Calculated properties

| formula | case | theory | remark | ⁷¹Ga C_Q [MHz] |
|---|---|---|---|---|
| amorphous InGaZnO4 (cooled at 3 K/ps) | Ga atom (bonded to 4 O at 1.82 to 1.89 Å), defect-free, quenched sample 7 | LAK on r2SCAN geometries | such values missed their lab check; a learned potential made the glass | 16.0 |